With hybrid DFT (HSE06), we obtain for Na substituting for Ca in CaB2C2 (I4/mcm) (1 in 8) a calculated widest gap near the Fermi level of 1.067 eV and a calculated gap between filled and empty levels of 0.000 eV.